DFT results

- HgS2 (Pa-3): PBE lattice constant a 6.543 Å, density 6.276 g/cm³, mean distance to the nearest neighbour 2.305 Å
- Al2Ga4PAs5 (Cm): PBEsol lattice constant a 20.67 Å, lattice constant b 3.986 Å, lattice constant c 6.893 Å, density 4.577 g/cm³, mean distance to the nearest neighbour 2.423 Å, β of the conventional cell 109.4 °